DFT results

a-HfO2 (6.7 OH/nm²), reaction O-H* + ZrCp(NMe2)3 → O-Zr(C5H5)(NMe2)2* + HNMe2 (ZrCp(NMe2)3 = (cyclopentadienyl)tris(dimethylamido)zirconium) at a full inhibitor layer of (dimethylamino)trimethylsilane (bound by SiMe3(NMe2) + H* → SiC3H9* + C2H7N; 2.5 per nm²), less one molecule per cell,, cell footprint 1.19 nm²; r2SCAN+rVV10 (remark: not checked against measurements; one patch of a glass that a learned potential made); energy change of reaction from isolated reactants to adsorbed products: -1.15 eV